DFT results

PBEsol on HSE06 geometries run on a-SiO2/a-InGaZnO4 stack (model 2), O vacancy with added H (charge +3; 0.3 Å into the amorphous InGaZnO4 from the interface; nearest its centre are H at 0.0 Å, O at 1.0 Å and Zn at 2.5 Å) in a stack (remark: atoms' shifts narrowly missed their lab check; one small model of the interface; includes a wider rearrangement of the stack; atoms move off their sites; the passivant doesn't stay bonded at the defect) finished: initial-state O 1s BE with the defect minus that without it, for one atom 3.5 Å from the defect center = 1.59 eV, initial-state O 1s BE with the defect minus that without it, for one atom 3.6 Å from the defect center = 0.78 eV, initial-state Si 2p BE with the defect minus that without it, for one atom 3.7 Å from the defect center = 0.90 eV, initial-state O 1s BE with the defect minus that without it, for one atom 3.8 Å from the defect center = 1.02 eV